Calculated properties

Si dangling bond (three C back bonds) near the interface of SiO2 with the polar faces of 4H-SiC, 0.8 Å into the 4H-SiC from interface 1, the Si face, (0001), of 4H-SiC against SiO2, total charge 0, reaction: Si• + HCl → Si-Cl + H
functional: HISS
remark: one path at one site in one model; the released atom ends up bonded, not free; an end point may not be fully relaxed; not checked against measurements
ΔETS vs. DB⁰ + HCl(g): 2.26 eV
ΔEFS vs. DB⁰ + HCl(g): -0.49 eV
energy of the separated products relative to the separated reactants: 1.56 eV

silicon dangling bond back-bonded to three oxygen atoms near the interface of SiO2 with Si0.75Ge0.25(001) coherently strained to Si, 3.6 Å into the amorphous SiO2 from interface 2, total charge 0, reaction: Si• + HCl → Si-Cl + H
functional: DFT (r2SCAN)
remark: one path at one site in one model; the released atom ends up bonded, not free; an end point may not be fully relaxed; more than one step, with one saddle converged; not checked against measurements
ΔETS vs. DB⁰ + HCl(g): 0.13 eV